DFT results

## Mo3Ag in P2/m, +1.5% uniaxial strain along [100]
DFT (PBE) results
D(E) averaged from about 0.2 eV below to about 0.2 eV above E<sub>F</sub>: 0.723 states/eV per atom

## AgInOS in P3m1, under an applied pressure of 2 GPa
r2SCAN meta-GGA results
D(E) averaged from about 0.2 eV below to about 0.2 eV above E<sub>F</sub>: 0.390 states/eV per atom
average Fermi velocity: 2.755 10⁵ m/s

## GeSiCSn in Pmm2
DFT (PBE) results
D(E) averaged from about 0.2 eV below to about 0.2 eV above E<sub>F</sub>: 0.285 states/eV per atom
average Fermi velocity: 7.952 10⁵ m/s

## Sn<sub>7</sub>C in P-43m
DFT (PBE) results
D(E) averaged from about 0.2 eV below to about 0.2 eV above E<sub>F</sub>: 0.326 states/eV per atom

## alpha-MnSe in Fm-3m
LDA (VWN) results
remark: not the ground state
D(E) averaged from about 0.2 eV below to about 0.2 eV above E<sub>F</sub>: 0.596 states/eV per atom
average Fermi velocity: 5.066 10⁵ m/s
spin polarization near E<sub>F</sub>: -17.45 %
largest on-site spin moment: 4.014 Bohr magnetons

## CSi<sub>3</sub> in Pmn2<sub>1</sub>
DFT (PBEsol) results
remark: doubtful
D(E) averaged from about 0.2 eV below to about 0.2 eV above E<sub>F</sub>: 0.113 states/eV per atom

## Sr<sub>2</sub>Ti<sub>2</sub>As<sub>2</sub>OF<sub>2</sub> in I4/mmm
DFT (PBEsol) results
D(E) averaged from about 0.2 eV below to about 0.2 eV above E<sub>F</sub>: 0.412 states/eV per atom

## Zr<sub>4</sub>H<sub>5</sub> in P-42m
TPSS results
D(E) averaged from about 0.2 eV below to about 0.2 eV above E<sub>F</sub>: 0.474 states/eV per atom

## DyPtBi in F-43m
DFT (PBEsol) results
D(E) averaged from about 0.2 eV below to about 0.2 eV above E<sub>F</sub>: 2.891 states/eV per atom
average Fermi velocity: 0.511 10⁵ m/s
spin polarization near E<sub>F</sub>: -93.45 %
largest on-site spin moment: 4.702 Bohr magnetons

## CrMoO6 in P4/mmm
LAK results
D(E) averaged from about 0.2 eV below to about 0.2 eV above E<sub>F</sub>: 0.426 states/eV per atom

## PtCuAl in F-43m
DFT-LDA results
D(E) averaged from about 0.2 eV below to about 0.2 eV above E<sub>F</sub>: 0.355 states/eV per atom
average Fermi velocity: 8.689 10⁵ m/s

## ZrTa<sub>2</sub> in I4/mmm, ε_[001] = -1.5%, uniaxial
DFT (PBE) results
D(E) averaged from about 0.2 eV below to about 0.2 eV above E<sub>F</sub>: 1.299 states/eV per atom
average Fermi velocity: 3.635 10⁵ m/s
strain energy per atom: 1.685 meV/atom
uniaxial tensile stress (negative in compression): -2.019 GPa

## CdI2-type FeBr<sub>2</sub>
DFT-LDA results
D(E) averaged from about 0.2 eV below to about 0.2 eV above E<sub>F</sub>: 1.030 states/eV per atom
average Fermi velocity: 1.078 10⁵ m/s
spin polarization near E<sub>F</sub>: -100 %
largest on-site spin moment: 3.452 Bohr magnetons
experimental value: ordered moment = 4.4 μB (hexagonal, for Fe, neutron diffraction)

## LiBTe<sub>2</sub> in R3m
r2SCAN meta-GGA results
D(E) averaged from about 0.2 eV below to about 0.2 eV above E<sub>F</sub>: 0.220 states/eV per atom
average Fermi velocity: 3.105 10⁵ m/s

## InB<sub>3</sub>N<sub>2</sub>As<sub>2</sub> in P3m1
GFN1-xTB (tight binding) results
D(E) averaged from about 0.2 eV below to about 0.2 eV above E<sub>F</sub>: 0.198 states/eV per atom

## Cd2AsCl in R-3m
PBEsol+D3 results
D(E) averaged from about 0.2 eV below to about 0.2 eV above E<sub>F</sub>: 0.212 states/eV per atom
average Fermi velocity: 5.752 10⁵ m/s

## TaSbS<sub>5</sub> in I4mm
DFT (PBE) results
D(E) averaged from about 0.2 eV below to about 0.2 eV above E<sub>F</sub>: 0.454 states/eV per atom

## Hf<sub>2</sub>NO in R-3m
WC results
D(E) averaged from about 0.2 eV below to about 0.2 eV above E<sub>F</sub>: 0.402 states/eV per atom
average Fermi velocity: 6.985 10⁵ m/s

## tetrataenite (NiFe), ε_[001] = +1%, uniaxial
revPBE results
D(E) averaged from about 0.2 eV below to about 0.2 eV above E<sub>F</sub>: 0.654 states/eV per atom
average Fermi velocity: 4.597 10⁵ m/s
spin polarization near E<sub>F</sub>: -50.07 %
largest on-site spin moment: 2.696 Bohr magnetons
strain energy per atom: 0.860 meV/atom
uniaxial tensile stress (negative in compression): 2.191 GPa
experimental value: unstrained Fe0.5Ni0.5 (alloy, Fm-3m): ordered moment = 2.54 μB (single crystal, for Fe, 300 K, disordered, neutron scattering)

## K<sub>2</sub>MoCl<sub>3</sub>Br<sub>3</sub> in R3m
AM05 results
D(E) averaged from about 0.2 eV below to about 0.2 eV above E<sub>F</sub>: 0.622 states/eV per atom
spin polarization near E<sub>F</sub>: 100 %
largest on-site spin moment: 1.711 Bohr magnetons

## Cu3Au-type TiPt<sub>3</sub>, at the lattice parameters of TiAl<sub>3</sub>
DFT (PBEsol) results
remark: doubtful
D(E) averaged from about 0.2 eV below to about 0.2 eV above E<sub>F</sub>: 0.385 states/eV per atom

## TlCsI₃ in #221
revPBE results
D(E) averaged from about 0.2 eV below to about 0.2 eV above E<sub>F</sub>: 0.291 states/eV per atom

## KAlSTe in Pmm2, under an applied pressure of 1.5 GPa
DFT (PBE) results
D(E) averaged from about 0.2 eV below to about 0.2 eV above E<sub>F</sub>: 0.034 states/eV per atom

## InAgO in P4/mmm
r2SCAN+rVV10 results
D(E) averaged from about 0.2 eV below to about 0.2 eV above E<sub>F</sub>: 0.158 states/eV per atom
average Fermi velocity: 7.048 10⁵ m/s
elastic stiffness constant C<sub>11</sub>: 97.48 GPa
elastic stiffness constant C<sub>12</sub>: 86.29 GPa
elastic stiffness constant C<sub>13</sub>: 55.33 GPa
elastic stiffness constant C<sub>33</sub>: 225.8 GPa